First-principles data

δ′-NbN (P63/mmc) | optB88-vdW//rev-vdW-DF2 (remark: not checked against measurements) | formation energy per atom -1.30 eV per atom; vs lab value: NbN (phase not stated): formation enthalpy = -59 kcal/mol (298 K)
MnP-type ruthenium monophosphide | r2SCAN+rVV10//rev-vdW-DF2 (remark: not checked against measurements; has imaginary modes) | formation energy per atom (from solid Ru and black phosphorus) -0.64 eV per atom